InGaZnO4 [P2/m], Zn_{Ga}, ordered cation arrangement, most stable geometry at each charge q by HSEsol (remark: not checked against measurements) → (0/+1) CTL above the VBM 0.06 eV, pressure dependence of the (+1/0) level above E_V, d(E_T − E_V)/dP 6 meV/GPa, rate of change with pressure of E_C − E_T for the (+1/0) level 17 meV/GPa
Ti_Al substitution at the Σ5 (210)[001] STGB in Cu3Au-type Al3Sc, number of solute atoms per unit GB area = 2.68 nm⁻² by LDA + Landauer transport (remark: the same calculation in r2SCAN missed its lab check on pure metals' clean boundaries; what a magnetic solute adds depends strongly on the functional; the functionals differ on the solute's moment; may not be converged; its magnetic state is unsure) → impurity-induced excess boundary resistance (resistance × area) 1.14 fΩ m², RA product 2.62 fΩ m², mean probability of electron backscattering at the interface 60.2 %, conductance per area from the Landauer formula 0.2296 ×10¹⁵ S/m²
substrate-free HfO2 film with a thickness of 2 cation layers, cut parallel to the (100) plane of the polar Pca21 crystal, polar axis [001], no adsorbates by r2SCAN+rVV10 (remark: not checked against measurements; the film left that phase as it relaxed, and what it became depends on the search) → layer-averaged cation Bader charge (cation layer 1 from the surface, mean of top and bottom) 2.58 e
amorphous SiO2 with 4.1 OH/nm², band of the rock of CH3 bonded to N (the 2nd highest in wavenumber of 6 such; one mode per cell) at the reacting site after the step O-H* + SiMe2(NMe2)2 → O-SiMe(NMe2)2* + CH4, computational cell 1.5 nm² in area by rev-vdW-DF2 (remark: not checked against measurements; one small patch, and a learned potential made the glass; the product may have lower forms) → absolute IR intensity A per cell (E-field perpendicular to the surface) 26 km/mol
the reaction Ru(CO)3* → Ru(CO)2* + CO* on Ru(10-15) by rev-vdW-DF2 → breaking Ru-C bond distance at the TS 2.19 Å, ν_imag of the transition state (magnitude, slab frozen) 64 cm^-1, net Bader charge on the adsorbate in the activated complex -0.76 e, zero-point energy contribution to the forward activation barrier -0.03 eV
BHOH adsorbate on Mo(111) by RPBE//rev-vdW-DF2 (remark: the same calculation in rev-vdW-DF2 missed its lab check) → formation energy relative to BH3(g), H2O(g) and H2(g) -2.26 eV
diamond cubic Si, Ge_{Si}–Se_{Si} center, charge 0, atom: Ge with 3 Si at 2.36 to 2.37 Å and 1 Se at 2.68 Å, part of the defect by HSE06 ΔSCF on r2SCAN geometries (remark: such values missed their lab check; one k-point can split like atoms by about 0.3 eV) → Ge 2p binding energy minus that of germanium substituting for silicon in charge state 0 -0.22 eV
clean MgO(100) surface, surface O atom (bonded to 5 Mg, and to Zn of the adsorbate; 0.1 Å above the adsorbate-free surface's top heavy atom) beside intact adsorbed ZnEt2, coverage = 0.71/nm2 by PBEsol ΔSCF on r2SCAN+rVV10 geometries (remark: its lab check passed, but had no case like this) → O 1s BE (vs. E_vac of the adsorbate-free surface, one-point calibration to experiment) 534.23 eV, ΔBE(O 1s) vs. the substrate peak 0.19 eV